DFT results

MS2 run on TiCaO3 [Pm-3m, #221], with the lattice vectors of CaZrO3 finished: m_e* = 0.69 m_e
DFT-r2SCAN run on MgSn2TeO6 [Fm-3m] finished: m_e* = 0.31 m_e
DFT-PBEsol run on Sn3ZrHf2N8 [P1, #1] finished: m_e* = 0.27 m_e
r²SCAN+rVV10 run on GeZn2O3 [Cm, #8] finished: m_e* = 0.49 m_e